Q: What does PBEsol+DMFT give for Al₅Ni₂TaTi₂ (space group No. 127)?
A: The largest long-lived d-shell local moment in the paramagnetic state is 0.172 μ_B, the maximum instantaneous local moment of a d shell is 1.629 μ_B and the ratio of the quasiparticle effective mass to the band mass is 1.149.

Q: What does PBEsol+DMFT give for B₈Co₃Fe₅ (space group No. 25)?
A: The largest long-lived d-shell local moment in the paramagnetic state is 0.757 μ_B and the maximum instantaneous local moment of a d shell is 1.821 μ_B.

Task: estimate the PBEsol+DMFT result for LaMnO3 (space group R-3c).
Answer: largest long-lived d-shell local moment in the paramagnetic state 3.854 μ_B and maximum instantaneous local moment of a d shell 3.990 μ_B

Task: estimate the PBEsol+DMFT result for Ca substituting for Y in cubic Laves phase YCo2 (space group Fd-3m) (1 in 8).
Answer: largest long-lived d-shell local moment in the paramagnetic state 0.469 μ_B and maximum instantaneous local moment of a d shell 1.527 μ_B

Q: What does PBEsol+DMFT give for the GeMnY(0 0 1) surface (space group No. 129) (14.3 Å thick film)?
A: The largest long-lived d-shell local moment in the paramagnetic state is 2.444 μ_B and the maximum instantaneous local moment of a d shell is 2.923 μ_B.

Q: What does PBEsol+DMFT give for the (100) surface of RhCo8 (space group I4/mmm) (3.7 Å film)?
A: The largest long-lived d-shell local moment in the paramagnetic state is 1.308 μ_B, the maximum instantaneous local moment of a d shell is 1.801 μ_B and the ratio of the quasiparticle effective mass to the band mass is 3.392.

Task: estimate the PBEsol+DMFT result for CaMnSe₃Sr (space group No. 63) (remark: not the ground state).
Answer: largest long-lived d-shell local moment in the paramagnetic state 4.739 μ_B and maximum instantaneous local moment of a d shell 4.766 μ_B

Q: What does PBEsol+DMFT give for Fe substituting for Ti (Fe_Ti) in LT-GePtTi (1/8 substitution)?
A: The largest long-lived d-shell local moment in the paramagnetic state is 2.892 μ_B and the maximum instantaneous local moment of a d shell is 3.031 μ_B.